formula; case; functional; remark; Pt 6s contribution to the hole orbital after ionisation without geometry relaxation [%]; Pt 5d contribution to the hole orbital after ionisation without geometry relaxation [%]; C 2p contribution to the hole orbital after ionisation without geometry relaxation [%]; RMS radius of the orbital vacated by vertical ionization [Å]
gaseous PtMe; name: methylplatinum; ωB97M-V//ωB97X-D3(BJ); spin-contaminated; 45; 39; 14; 1.5